Compound; Space group; System; Theory; Remark; Result
Ti6CoGa2; P-62m, no. 189; neutral Ti-site vacancy (14-fold site), 27-atom cell, from the pure elements; r2SCAN+rVV10; -; formation energy 3.05 eV
Cu2ZnSiS2Se2; C2, no. 5; Ni-for-Cu substitution, 1 in 8; hybrid DFT (HSE06); doubtful; calculated widest gap near the Fermi level 1.790 eV
VW5Mo6(001) surface; Immm, no. 71; 19.9 Å film; DFT-PBEsol; doubtful; density of states within about 0.2 eV of the Fermi level 0.620 states/eV per atom
Ba2Pt(11-20) surface; R-3m, no. 166; 11.3 Å film; hybrid DFT (HSE06); -; density of states within about 0.2 eV of the Fermi level 0.531 states/eV per atom
RbBe4As3; P4/mmm, no. 123; neutral antisite Be on the As sublattice (8-fold site), 64-atom cell, from the pure elements; hybrid DFT (HSE06); doubtful: it includes the strain energy of another functional's geometry; formation energy 3.15 eV
La2NiAl4Ge2(100) surface; I4/mmm, no. 139; 6.3 Å film; HISS+SOC; -; density of states within about 0.2 eV of the Fermi level 0.309 states/eV per atom
Hf4SnC2Se; P-6m2, no. 187; -; DFT (r2SCAN); -; density of states within about 0.2 eV of the Fermi level 0.300 states/eV per atom
NiF3; R-3; (11-20) surface, 12.0 Å film; DFT-PBEsol; -; largest spin moment on one atom 0.874 μB
SrB2S4; Cc, no. 9; Cl-for-S substitution (site 2 of 4), 1 in 24; MVS; -; "net spin moment of the cell 1.013 μB; largest spin moment on one atom 0.287 μB"
ScGa2InO6; C2/c; -; DFT (r2SCAN); -; volume 12.1 Å³/atom
WHg2TlF6; Immm; (010) surface, 7.8 Å film; HISS; -; density of states within about 0.2 eV of the Fermi level 0.559 states/eV per atom
AgGaTe2 (silver gallium ditelluride); R3m, no. 160; (11-20) slab, 4.4 Å film; DFT (r2SCAN); -; ionization energy 5.77 eV